DFT results

Tb3Cu3Sb4 (terbium copper antimonide) (I-43d), Va_Sb
functional: r2SCAN with HSE06 band edges
unpaired electrons (charge +1): 0.00
unpaired electrons (charge 0): 1
unpaired electrons (charge -1): 0.00

Sm2Ti2O5S2 (I4/mmm), Va_Ti
functional: r2SCAN with HSE06 band edges
unpaired electrons (charge -3): 1
unpaired electrons (charge -4): 0.00

Pd(IO3)2 (Pbca), O vacancy, site 8c at 0.18 -0.01 0.45
functional: r2SCAN+rVV10 with HSE06 band edges
unpaired electrons (charge 0): 0.00
unpaired electrons (charge -1): 1

rock-salt MgS, vanadium-on-Mg substitution
functional: r2SCAN with HSE06 band edges
unpaired electrons (charge +2): 1
unpaired electrons (charge +1): 2
unpaired electrons (charge 0): 3

LaY7O12 (lanthanum yttrium oxide) (C2/c), Va_O, 8f site at (0.13, 0.36, 0.03)
functional: r2SCAN with HSE06 band edges
unpaired electrons (charge +2): 0.00
unpaired electrons (charge +1): 1
unpaired electrons (charge 0): 0.00
unpaired electrons (charge -1): 1
unpaired electrons (charge -2): 2

Al2SiTe (I-42d), Mg_Al
functional: r2SCAN+rVV10 with HSE06 band edges
remark: further charges may be stable
unpaired electrons (charge 0): 1
unpaired electrons (charge -1): 0.00

Mg2GaPN4 (Pmn21), N on Ga's site
functional: r2SCAN with HSE06 band edges
unpaired electrons (charge +2): 0.00
unpaired electrons (charge +1): 1
unpaired electrons (charge 0): 0.00
unpaired electrons (charge -1): 1
unpaired electrons (charge -2): 0.00

clinobarylite (BaBe2Si2O7), Li_Be
functional: r2SCAN with HSE06 band edges
unpaired electrons (charge +1): 0.00
unpaired electrons (charge 0): 1
unpaired electrons (charge -1): 0.00

Na8Ga2O7 (sodium gallium oxide) (P2_1/c), H_i
functional: r2SCAN with HSE06 band edges
unpaired electrons (charge +1): 0.00
unpaired electrons (charge 0): 1
unpaired electrons (charge -1): 0.00

Cu2In2SeS3 (C2), Sn_In
functional: r2SCAN with HSE06 band edges
unpaired electrons (charge +1): 0.00
unpaired electrons (charge 0): 1

Aurivillius-phase CaBi2Ta2O9 (Cmc2_1), W_Ta
functional: r2SCAN with HSE06 band edges
unpaired electrons (charge +1): 0.00
unpaired electrons (charge 0): 1
unpaired electrons (charge -1): 0.00

CuMg2AlSe4 (copper magnesium aluminum selenide) (I-42m), Be_Al
functional: r2SCAN with HSE06 band edges
unpaired electrons (charge 0): 1
unpaired electrons (charge -1): 0.00

K2TeO3 (P-3), O_i
functional: r2SCAN with HSE06 band edges
remark: further charges may be stable
unpaired electrons (charge 0): 0.00
unpaired electrons (charge -1): 1
unpaired electrons (charge -2): 0.00

huntite CaMg3(CO3)4, Cl_O, crystallographic site 9e, x/a = 0.86, y/b = 0, z/c = 0.5
functional: r2SCAN with HSE06 band edges
unpaired electrons (charge +1): 0.00
unpaired electrons (charge 0): 1
unpaired electrons (charge -1): 0.00

Ag2Al2Se3S (C2), N_Se, direct coordinates 0.25 0.73 0.72, Wyckoff symbol 4c
functional: r2SCAN with HSE06 band edges
remark: further charges may be stable
unpaired electrons (charge 0): 1
unpaired electrons (charge -1): 0.00

Zn4SeS3 (P-43m), Va_S
functional: r2SCAN with HSE06 band edges
unpaired electrons (charge +2): 0.00
unpaired electrons (charge 0): 0.00
unpaired electrons (charge -1): 1
unpaired electrons (charge -2): 0.00